Compound  Space group  Case  Theory  Remark  Result
SeOF2  P21/m  -  HSE06+D3  doubtful: two programs disagree under rev-vdW-DF2  unit-cell edge length a 4.199 Å; b lattice parameter 7.590 Å; length of lattice vector c 4.511 Å; mean NN distance 1.667 Å
CTe$_{2}$  Pbcn, #60  -  r2SCAN+D3(BJ)  -  mean atomic volume 34.9 Å^3/atom
GaBN2  Aem2  at 1 GPa  rev-vdW-DF2  -  CBM effective mass 0.54 m_e
Mg$_{5}$NiIn  P4/mmm, #123  -1.5% biaxial strain parallel to (001)  r²SCAN  -  theoretical E$_{gap}$ 0.00 eV